DFT results

crystal & case & theory & remark & lowest charge at which the defect is stable [e] \\
\hline
ferroelectric orthorhombic HfO₂ & defect pair of a La substitutional on Hf and a Sc substitutional on Hf & DFT-HSE06 & shallow levels aren't counted & -2 \\